rev-vdW-DF2 run on PdSe₂ (space group P-3m1), in the PdTe₂ lattice finished: density of states within about 0.2 eV of the Fermi level = 0.463 states/eV per atom, mean Fermi velocity = 3.828 10⁵ m/s, Drude plasma energy (mean over directions) = 3.118 eV, Drude plasma energy (in the basal plane) = 3.275 eV, Drude plasma energy (along c) = 2.775 eV, resistivity times mean free path, ρλ (mean over directions) = 21.60 10⁻¹⁶ Ω m²